1. rock-salt HfN (space group Fm-3m), neutral N interstitial, 32-atom cell, Hf-rich: PET-OMat-S (machine-learned potential) ΔE_f 6.45 eV
2. cubic Heusler Mn3Ge (110) (space group #225), film thickness 8.0 Å: PBEsol electron work function 4.68 eV
3. CoNiAsSb (space group P3m1), (11-20) surface, 7.4 Å film: PBE calculated band gap 0.00 eV
4. ScInO3 (space group R3c), (11-20) surface, 5.4 Å film: BLYP (remark: doubtful: it includes the strain energy of another functional's geometry) E_surf 1.14 J/m²
5. trigonal ordered Sn0.125Si0.875 (space group #156), neutral silicon vacancy (site 7 of 7), 32-atom host supercell, Si-rich regime: LDA (remark: doubtful: it includes the strain energy of another functional's geometry) ΔE_f 3.39 eV
6. potassium iodide, (001) film, ~11 Å thick, outermost K replaced by Rb: HSE06@PBE calculated smallest direct gap 4.801 eV
7. monoclinic SnGe2SiO8 (space group #3): RPBE (remark: doubtful: it includes the strain energy of another functional's geometry) ΔE_f -1.53 eV per atom
8. rock-salt tin telluride (110), film thickness 11.3 Å: r²SCAN ⟨d_NN⟩ 3.064 Å, film thickness (nucleus to nucleus) 8.826 Å, shortest interatomic distance 3.020 Å
9. C11b CuZr2 (110), film thickness 6.8 Å: LDA (remark: doubtful: it includes the strain energy of another functional's geometry) E_surf 2.01 J/m²
10. triclinic GaAl4AsSb4 (010) (space group #1), film thickness 4.3 Å: r²SCAN conduction band minimum below the vacuum level 3.67 eV
11. thenardite (Na2SO4) (space group Fddd), (010) surface, 11.9 Å film: WC (remark: doubtful: it includes the strain energy of another functional's geometry) E_surf 0.52 J/m²
12. hP12-WB2 (space group P63/mmc), Cl substituting for B (site 1 of 3), 1 in 32: PBEsol a-axis lattice constant 3.029 Å, lattice constant c 14.01 Å, average distance from the dopant site to its 3 nearest neighbors 2.277 Å, relative change in volume per atom 2.175 %
13. GeSi2 (space group P-3m1), (11-20) surface, 3.9 Å film, hydrogen-capped: SCAN calculated band gap 2.34 eV
14. SiH (space group P-3m1), sheet, 1 layer: rev-vdW-DF2 ΔE_f 0.10 eV per atom
15. PdNiSi (space group P-62m), (10-10) surface, 5.3 Å film: r²SCAN electron work function 4.70 eV
16. rhombohedral yttrium aluminum indium nitride YAl2In2N5 (space group #160), neutral nitrogen self-interstitial, 40 atoms per supercell, pure elements as reference: LDA ΔE_f 1.32 eV
17. tetragonal lithium germanide LiGe (110) (space group #88), film thickness 3.5 Å: PBEsol density of states within about 0.2 eV of the Fermi energy 0.307 states/eV per atom
18. hexagonal SrPt5 intermetallic (space group #191): PBE density of states within about 0.4 eV of the Fermi energy 0.725 states/eV per atom
19. B20 cobalt monosilicide (001), film thickness 11.1 Å: PBE electron work function 4.52 eV; vs experiment: CoSi (P213): work function 4.87 eV (polycrystal)
20. zinc-blende aluminum arsenide: r²SCAN a-axis lattice constant 5.676 Å, theoretical density 3.701 g cm⁻³, ⟨d_NN⟩ 2.458 Å, shortest interatomic distance 2.458 Å; vs experiment: a = 5.66 Å (zincblende, 291 K), density 3.76 g/cm³ (zincblende)
21. rhombohedral GaAl4P4As (11-20) (space group #160), film thickness 7.8 Å: AM05 calculated smallest direct gap 1.491 eV
22. In3Ga3Se4Te2, sheet: PBEsol conduction band minimum below the vacuum level 4.05 eV
23. sodium rhenium iodide Na2ReI6, sheet: r²SCAN conduction band minimum below the vacuum level 4.90 eV
24. tetragonal Pt6Ag5Au intermetallic (space group #139): PET-OMat-S (machine-learned potential) volume 16.6 Å3/atom